Calculated properties

| formula | space group | functional | remark | formation energy referenced to the Cmc21 phases of Ti$_{2}$N$_{2}$O and Ti$_{2}$N$_{2}$S [meV/atom] |
|---|---|---|---|---|
| Ti$_{4}$N$_{4}$SO | Cm, no. 8 | r2SCAN | doubtful: the cell and its end members may not have kept one structure | 1.194 |